LaTi2N2 in Immm, (001) face by r²SCAN -> workfunction 1.93 eV
Cu2MoO5 in C2/m by r²SCAN with independent particles and HSE06's gap -> ν_d 14.1, spread in the absorption edge across light polarizations 0.10 eV, IPA optical dielectric constant 4.59, theoretical maximum solar cell efficiency for a film 500 nm thick 2.5 %, optical absorption coefficient α at 589 nm 0.00 per μm